| Formula | Space group | Case | Functional | Remark | Result |
|---|---|---|---|---|---|
| YNi₄Al | Cmmm | - | GAM | - | DOS near EF (about ±0.2 eV) 0.581 states/eV per atom |
| TiNbMoCu | F-43m | - | AM05 | - | DOS near EF (about ±0.2 eV) 0.995 states/eV per atom; mean carrier speed at the Fermi energy 3.408 10⁵ m/s |
| Ra2ZnSeO6 | Fm-3m | - | HISS | - | volume 13 Å³ per atom |
| LaLuSbBi | Cm | - | TM | - | DOS near EF (about ±0.4 eV) 0.186 states/eV per atom |
| CaCuAgIn | F-43m | - | r²SCAN+SOC | - | DOS near EF (about ±0.2 eV) 0.425 states/eV per atom; mean carrier speed at the Fermi energy 7.968 10⁵ m/s |
| TaCrSiC₃ | P3m1 | - | r²SCAN | - | minimum optical phonon frequency ω_min at the Γ point (imaginary modes negative) 95.70 1/cm |
| InGa3P2As2 | Cm | - | r²SCAN | - | computed electronic band gap 1.2 eV |
| K2CoF2Br2 | C2/m | -1% biaxial strain in the (001) plane | HSE | - | minimum optical phonon frequency ω_min at the Γ point (imaginary modes negative) 67.28 1/cm |
| InAlP₂ | P-4m2 | +3% biaxial strain in the (100) plane | GGA-PBEsol | doubtful | total (electronic + ionic) dielectric constant 13 |
| Y₂Pt₂Sn | Immm | - | MACE-MPA-0 (machine-learned potential) | - | minimum optical phonon frequency ω_min at the Γ point (imaginary modes negative) 42.22 1/cm |
| Lu2Y2GaN5 | R-3m | - | HSE | - | electron effective mass 0.30 m_e |
| Ba2SnPbO6 | R3 | - | r²SCAN | - | theoretical density 6.876 g/cm3; ⟨dNN⟩ 2.202 Å; lattice parameter a 5.815 Å; c lattice constant 17.24 Å; mean interatomic distance between tin and its 6 nearest neighbouring atoms 2.101 Å; mean interatomic distance between lead and its 6 nearest neighbouring atoms 2.206 Å |
| RbLiGa₂S₄ | I-4 | +1% biaxial strain in the (100) plane | r²SCAN | without LO-TO splitting | highest phonon wavenumber at q = 0 (without LO–TO splitting) 365 1/cm |
| Ni3RhZr8 | P422 | - | GGA-PBEsol | - | polycrystalline longitudinal sound velocity 4.642 km/s; speed of sound (shear waves, polycrystal) 1.796 km/s; elastic-constant Debye temperature TD 231.1 K |
| ScInSe₂O₆F₂ | Pm | - | HSE06+BSE | - | exciton binding energy (lowest direct state) 1.317 eV; lowest optically allowed excitonic transition energy 3.938 eV; 589 nm refractive index with excitonic contributions included 1.893 |
| MgLaCd2 | Fm-3m | - | HSE | - | DOS near EF (about ±0.2 eV) 0.392 states/eV per atom; mean carrier speed at the Fermi energy 7.210 10⁵ m/s |
| GaB2AlN3As | Pm | - | SCAN | doubtful: the gap is so narrow that the bands may be inverted | harmonic average of the effective mass of holes over crystal directions 0.390 m_e |
| Fr₂Ga₂Sb₂O | C2/m | - | r²SCAN | - | volume 32 Å³ per atom |
| CdSnF₆ | P312 | - | QSGW | - | computed minimum direct band gap 9.831 eV |
| Hf₂NbV₅S₁₂ | P1 | +2.4% biaxial strain in the (001) plane | HSE | - | volume 21 Å³ per atom |
| SrPtTeO₆ | P312 | -4.5% biaxial strain in the (0001) plane | GGA-PBEsol | - | elastic strain energy 48.86 meV atom⁻¹; average in-plane normal stress (+ tensile, − compressive) -12.46 GPa |
| CsK₂AgO₂ | I4/mmm | - | r²SCAN | - | ΔEf -1.1 eV/atom |
| PbSb₂O₆ | C2/m | - | GGA-PBEsol | without LO-TO splitting | highest phonon wavenumber at q = 0 (without LO–TO splitting) 735 1/cm |
| Ca₂BrCl₇ | P1 | - | optB88-vdW | - | harmonic average of the effective mass of holes over crystal directions 2.349 m_e; ΔH_mix relative to CaCl₄ (P-1) and CaBr₄ (P-1) 10.93 meV atom⁻¹ |